Computed values

formula & theory & remark & reaction energy relative to isolated adsorbed species, without coadsorbate interactions [eV] \\
\hline
surface reaction Ti(CH₃)(NH₂)Cl₃(ads) + H(ads) → Ti(NH₂)Cl₃(ads) + CH₄(ads) on N/Ti-terminated TiN(100) & optB88-vdW//rev-vdW-DF2 & this method puts whole depositions too far uphill & -1.42 \\